Task: estimate the r2SCAN+rVV10 result for NH₄CoF₃ in I4/mcm, no. 140.
Answer: formation energy -1.41 eV per atom

Task: estimate the r2SCAN+U+rVV10 result for Mn(OH)3 in P212121.
Answer: formation energy -1.43 eV per atom
Measurements on Mn(OH)3 (amorphous) find a formation enthalpy of -212 kcal/mol (298 K).

Task: estimate the r2SCAN+rVV10 result for Tl2HgGeO4 in I-42m.
Answer: formation energy -0.98 eV per atom

Task: estimate the r2SCAN+rVV10 result for SrSnCl4 in Pmc21.
Answer: formation energy -2.06 eV per atom

Task: estimate the DFT (PBE) result for CeCrTaO₆ in Cm, no. 8.
Answer: formation energy -2.77 eV per atom

Task: estimate the r2SCAN+rVV10 result for Cs₂HfO₃ in Cmcm, no. 63.
Answer: formation energy -2.76 eV per atom

Task: estimate the DFT (r2SCAN) result for MgIrF7 in Imma.
Answer: formation energy -2.37 eV per atom

Task: estimate the r2SCAN+rVV10 result for AgCrP₂Se₆ in C2, no. 5.
Answer: formation energy -0.35 eV per atom